{"formula": "amorphous In-Ga-O with In:Ga = 2:1", "case": "O atom (bonded to 4 In; to 4 In and 1 Ga without the defect; 2.68 Å from the defect) at an O vacancy holding two H (charge +2; as one H on metal and a hydroxyl; the missing O was bonded to 1 In and 2 Ga; nearest metals Ga at 2.0 Å, Ga at 2.1 Å, In at 2.4 Å, In at 3.0 Å and Ga at 3.7 Å)", "xc": "HSE06 on r²SCAN geometries", "remark": "such values missed their lab check; a learned potential made the glass; the sign means little, as η is near 1", "¹⁷O quadrupolar coupling constant C_Q [MHz]": -1.37}
{"formula": "non-crystalline InGaZnO4", "case": "O atom (bonded to 1 In and 2 Ga; 3.49 Å from the defect) at interstitial H (charge +1; as a hydroxyl; nearest metals Ga at 2.5 Å, Ga at 2.5 Å, In at 2.8 Å, In at 2.8 Å and Ga at 3.2 Å)", "xc": "HSE06 on r²SCAN geometries", "remark": "such values missed their lab check; a learned potential made the glass; includes a lasting rearrangement of the glass", "¹⁷O quadrupolar coupling constant C_Q [MHz]": 3.60}